## Ga₈PdGe₃Br₃₂ (space group C2/m)
rev-vdW-DF2 results
formation energy: -0.7 eV/atom

## cubic Sn₂K₂O₃
r2SCAN results
formation energy: -1.6 eV/atom

## ZrAg₂F₇ (space group C2/c)
r²SCAN+rVV10 results
formation energy: -2.7 eV/atom

## NbHfB₃ (space group Cmcm)
r2SCAN results
formation energy: -1.0 eV/atom

## ReSb₇As₂₄Te₄₈ (space group Cm)
r²SCAN+rVV10 results
formation energy: 0.0 eV/atom

## Ca₂GeO₄ (dicalcium germanate) (space group Fd3̄m)
HSE06 results
formation energy: -2.5 eV/atom

## Ir8SbAs23 (space group Pm)
r2SCAN results
formation energy: -0.5 eV/atom

## In₇CuSi₄F₂₄ (space group P4̄3m)
PBE0 results
formation energy: -2.6 eV/atom

## Sn₂Ni₂NbSc (space group R3m)
r²SCAN+rVV10 results
formation energy: -0.6 eV/atom

## Ir₃Ru₄ (space group R3̄m)
r2SCAN results
formation energy: 0.0 eV/atom

## ZnNi₄La₂Sb₃ (space group P4̄m2)
r2SCAN results
formation energy: -0.7 eV/atom

## Co2PdPt3 (space group P4/mmm)
r2SCAN results
formation energy: -0.1 eV/atom